According to PBE0-D3(BJ)//ωB97X-D3(BJ), the gas-phase dissociative electron attachment e⁻ + Nb(vinyl)Cl4 → Nb(vinyl)Cl3⁻ + Cl (remark: not checked against measurements) has a thermodynamic threshold energy at 0 K of 0.89 eV.
At the HSE level, an added C atom (bonded to 1 H at 1.10 Å, 1 O at 1.47 Å and 2 Si at 1.84 to 1.97 Å; 1.0 Å into the amorphous SiO2 from the interface at the Si face (0001) of 4H-SiC) at interstitial C (charge 0; 1.0 Å into the amorphous SiO2 from the interface at the Si face (0001) of 4H-SiC) in a stack of SiO$_{2}$ on 4H-SiC(0001) and (000-1) (remark: one small model of the interface; a bond of the stack has broken) shows a ground-state IAO charge of C of -0.56 e.
According to transition-state theory on HSE06-D3(BJ)//r²SCAN+rVV10, the reaction SiCl4 → SiCl3* + Cl* (opening one of the surface's Si-Si bonds) on Si(100)-(2×1):Cl with one Cl per dimer atom (cell footprint 1.18 nm², gas pressure set to 10 Pa) (remark: r2SCAN+rVV10 missed its lab check on sticking probabilities; the product can fall back, so it assumes a further step that takes 1 s) has a log10 of the site-normalised net rate (s⁻¹) at 150 °C, parallel reactions not considered of -41.2, a log10 of the site-normalised net rate (s⁻¹) at 250 °C, parallel reactions not considered of -33.2, a log10 of the site-normalised net rate (s⁻¹) at 350 °C, parallel reactions not considered of -27.9 and a log10 of the site-normalised net rate (s⁻¹) at 450 °C, parallel reactions not considered of -25.2.
According to RPBE on r²SCAN geometries, the GSFE-curve midpoint (u/b = 0.5, b = 1/6[11$\bar{2}$]) on (111) in random fcc Au$_{0.917}$Ni$_{0.083}$ (unsegregated) (remark: not checked against measurements) has a generalised stacking fault energy of 75.2 mJ/m².
According to HSE, oxygen vacancy with 2 incorporated hydrogen atoms near the interface of amorphous Al$_{2}$O$_{3}$ on amorphous InGa$_{3}$Zn$_{2}$O$_{8}$ (0.3 Å deep in a-InGa$_{3}$Zn$_{2}$O$_{8}$, measured from interface 1) (remark: one site in one model; the glass itself may hold the carrier; the passivant doesn't stay bonded at the defect; a nearby site is lower; a lower state of another sort isn't counted; includes a wider rearrangement of the stack; an unsure charge correction; its depth differs with its charge; this method missed its lab check) has an E$_{t}$ − E$_{v}$ (+4/+2), a-InGa$_{3}$Zn$_{2}$O$_{8}$ of 2.18 eV.
At the LAK on r²SCAN geometries level, an O atom (bonded to 3 Ga; 2.72 Å from the defect) at an O vacancy holding one H (charge +1; as H on metal; the missing O was bonded to 3 Ga; nearest metals Ga at 1.7 Å, Ga at 1.9 Å, Ga at 2.1 Å, Ga at 3.3 Å and Ga at 3.4 Å) in a-Ga$_{2}$O$_{3}$ (remark: such values missed their lab check; a learned potential made the glass) shows an electric quadrupole coupling constant C_Q of the O-17 nucleus of 3.70 MHz.
At the harmonic transition-state theory on rev-vdW-DF2 level, the reaction MoF6* → MoF5* + F* on Si-terminated tetragonal MoSi2(112) precovered with 9.7 F per nm² (1.24 nm² cell) (remark: this method missed its lab check on clean surfaces' barriers; the surface itself rearranges; the layer rearranges into a higher form than its reference, and a lower one may exist; an adsorbed state may be short-lived; it may split as it lands; the barrier may be too high, as the path starts above the reactants' lowest state; may include a further rebuilding of the surface) shows a log₁₀(k_−1/s⁻¹), reverse step, per site with θ = 1 for each reacting adsorbate, T = 300 °C of 12.6.
At the r²SCAN+rVV10 level, a gain peak (mostly the bend of OH bonded to two Al and Hf) in the infrared difference spectrum (after less before, reacting groups only, field normal to the surface, 20 cm-1 line width) of the step O-H* + HfCl4 → O-HfCl3* + HCl on OH-terminated α-Al$_{2}$O$_{3}$(0001) with 15.3 bridging OH nm⁻² (1.4 nm² surface cell) (remark: not checked against measurements; the product may have lower forms) shows an IR intensity gained per cell (single-line equivalent at equal height) of 98 km/mol.
At the r²SCAN level, Cl migration by the interstitial mechanism in OsAl (Pm-3m) (remark: not checked against measurements; the small cell strains the saddle, raising its energy; the barrier differs much at the rougher settings that chose the path) shows a migration barrier for 3D diffusion without ZPE correction of 1.05 eV and an activation barrier for 3D migration including zero-point vibrational energy of 1.03 eV.
At the LAK ΔSCF on r²SCAN geometries level, a Ga atom (neighbours O at 1.88, 1.91, 1.97, 2.00 and 2.15 Å; nearest metal Zn at 2.89 Å) in amorphous oxide with a metal composition of In:Ga:Zn = 1:1:2 (no defects, quench #3) (remark: not checked against measurements; a learned potential made the glass) shows a XPS chemical shift ΔE$_{b}$ of the Ga 2p level relative to its mean in the defect-free film of 0.46 eV.
At the LAK on r²SCAN geometries level, an O atom (bonded to 1 Ga and 2 Zn; 3.10 Å from the defect) at an O vacancy holding one H (charge -1; as H on metal; the missing O was bonded to 2 In and 2 Zn; nearest metals Zn at 1.8 Å, Zn at 1.9 Å, In at 2.1 Å, In at 2.5 Å and Zn at 3.6 Å) in amorphous oxide with a metal composition of In:Ga:Zn = 4:2:3 (remark: such values missed their lab check; a learned potential made the glass; it may ionize in a larger cell; metals trap two of the electrons, and in HSE06 such forms are almost never as stable as charge +1) shows an electric quadrupole coupling constant C_Q of the O-17 nucleus of 4.20 MHz.
At the PW6B95-D3(BJ)//ωB97X-D3(BJ) level, the gas-phase oxidative addition Rh(C2H4)(acac) + H2O → RhH(C2H4)(acac)(OH) (acac: acetylacetonate) (remark: the same calculation in ωB97M-V missed its lab check on transition metals' reaction enthalpies; a species has a lower, rearranged form) shows an enthalpy change from reactants to products at 298 K of -19.5 kJ mol⁻¹.
At the LAK on r²SCAN geometries level, an O atom (bonded to 3 In and 1 Zn; 2.67 Å from the defect) at interstitial H (charge +1; as a hydroxyl; nearest metals Zn at 2.2 Å, In at 2.5 Å, In at 2.6 Å, Ga at 2.6 Å and In at 2.7 Å) in a-InGaZnO$_{4}$ (remark: such values missed their lab check; a learned potential made the glass) shows an electric quadrupole coupling constant C_Q of the O-17 nucleus of 2.32 MHz.
According to HISS, V_Ge near the interface of Si$_{0.75}$Ge$_{0.25}$ grown pseudomorphically on Si(001) (z = 3.4 Å into Si$_{0.75}$Ge$_{0.25}$, with z = 0 at interface 1, site surrounded by 2 Ge and 2 Si nearest neighbours) (remark: one site in one model; includes a wider rearrangement of the stack; the same calculation in HSE06 missed its lab check) has a (0/-1) charge transition level above the VBM of Si$_{0.75}$Ge$_{0.25}$ of 0.66 eV and a (-1/-2) charge transition level above the VBM of Si$_{0.75}$Ge$_{0.25}$ of 0.95 eV.
At the GGA-PBEsol level, 6-atom Sb cluster on the Ru(0001) surface (unreacted adsorbed state) (remark: the same calculation in r2SCAN+rVV10 missed its lab check; a larger cell may hold a lower, longer shape) shows an energy of the heaped or upright form less the flat-lying form of 2.95 eV.
At the RPBE//r²SCAN+rVV10 level, the clean Al(100) surface after uptake of 3.1 Cl atoms/nm² (1.27 nm² supercell) (remark: a rebuilt layer, which a real surface needn't reach; r2SCAN+rVV10 missed its lab check on level shifts) shows an E$_{vac}$ − E$_{F}$ of 5.03 eV and a work function change relative to the unmodified surface of 0.79 eV.
At the r²SCAN+rVV10//rev-vdW-DF2 level, CHOH(ads) → CH(ads) + OH(ads) on Mo(111) (remark: the same calculation in rev-vdW-DF2 missed its lab check) shows an E$_{a}$ from the adsorbed reactant of 0.24 eV.
At the ωB97X-D3(BJ) level, the gas-phase ligand exchange MoO2Cl2 + SiH(CH3)3 → MoH(O)2Cl + SiCl(CH3)3 shows a new Mo–H bond length in the first product of 1.70 Å, a Mo–H Mayer bond order in the first product (new bond) of 0.93, a Mo Hirshfeld charge (first product) of 0.86 e, a distance between the newly bonded Si and Cl atoms in the second product of 2.08 Å, a second-product Mayer bond order for the newly created Si–Cl bond of 1.09 and a Hirshfeld charge of the silicon atom in the second product of 0.39 e.
According to r²SCAN+rVV10, a free-standing ($\bar{1}$11) slab of monoclinic (P21/c) HfO$_{2}$ with 5 cation layers (surface excess of 1 O per 44 Å² on each side, as peroxo species) (remark: not checked against measurements) has an average bond length of 2-fold coordinated surface O of 1.97 Å, an avg. Bader charge of surface O (CN = 2) of -1.21 e, an average bond length of 3-fold coordinated surface O of 2.09 Å, an avg. Bader charge of surface O (CN = 3) of -1.31 e, an average bond length of 4-fold coordinated surface O of 2.20 Å and an avg. Bader charge of surface O (CN = 4) of -1.35 e.
According to HSE, Al on Hf's site in a stack of monoclinic HfO2(010) between TiN(001) electrodes with 3.7 more O per nm² (5.9 Å from the electrode's outer plane at interface 1, in the monoclinic HfO2, at a site bonded to 7 O, 9.4×10¹³ per cm²) (remark: one site in one model; a hybrid's energy for a metal is a doubtful reference; not checked against measurements) has an E$_{form}$ at the electrode's E$_{F}$, chemical potentials from fcc Al and hcp Hf of 2.03 eV.
According to r²SCAN, an O vacancy (charge +1; the missing O was bonded to 4 Zn; nearest metals Zn at 1.8 Å, Zn at 2.3 Å, Zn at 2.5 Å, Zn at 2.7 Å and Zn at 3.1 Å) in amorphous oxide of Ga and Zn in the atomic ratio 1:5 (remark: not checked against measurements; a learned potential made the glass; it may ionize in a larger cell; this form is never the stable one in HSE06) has a square root of the second central moment of the full EPR spectrum due to In, Ga and H hyperfine interactions of 4.5 mT, a standard deviation σ of the entire In, Ga and H hyperfine pattern in ESR after removing the nucleus with the largest contribution of 2.5 mT and a participation ratio (PR) of the spin density as a fraction of a roughly 150-atom cell of 0.056.
At the r²SCAN+rVV10 level, Hf(NEtMe)4 adsorbed on α-cristobalite SiO2(101) with 4.9 Si-CH3 per nm² (associative (non-dissociative) adsorption at 0.61 nm⁻²) shows a shortest adsorbate-surface H···H contact (non-bonded) of 2.14 Å.
According to r²SCAN, hydrogen interstitial defect in a-In-Zn-O, In/Zn = 1/2 (charge -1, hydroxyl O bonded to Zn at 1.96 and 2.18 Å and In at 2.28 Å, next O at 1.71 Å from H) (remark: a learned potential made the glass; this method's wavenumbers just missed their lab check) has a harmonic O–H stretch wavenumber of 3023 cm-1, an O–H distance of 1.000 Å and a H Bader charge of 0.63 e.
At the B3LYP-D4/C-PCM with 12 explicit outer waters level, [Mg(HO$_{2}$)(H$_{2}$O)$_{5}$]⁺ in aqueous solution (octahedral, singlet, ligand bound by 1 O, protonated at O; ligand, in any protonation state: peroxide) shows a mean Mg–O_ligand bond distance of 2.106 Å, an average Mg–OH₂ bond length of 2.104 Å, a no. of H-bonds donated to outer H₂O of 10 and a number of H-bonds accepted from outer-shell waters of 4.